| Formula | Space group | Functional | B<sub>0</sub> [GPa] |
|---|---|---|---|
| Co<sub>3</sub>Rh<sub>12</sub>Ga | Im-3m | DFT (r2SCAN) | 249 |